| Formula | Symmetry | Functional | Maximum refractive index over all polarization directions at a wavelength of 532 nm |
|---|---|---|---|
| hafnium orthosilicate | I41/amd | r2SCAN with the gap of HSE06, with independent particles | 1.92 |
| Mg2Ge3O8 | C2/m | r2SCAN with the gap of HSE06, with independent particles | 1.82 |
| barium lanthanum oxide (Ba3La4O9) | R3 | r2SCAN with the gap of HSE06, with independent particles | 1.99 |
| SrZnO2 | Pnma | r2SCAN with the gap of HSE06, with independent particles | 1.97 |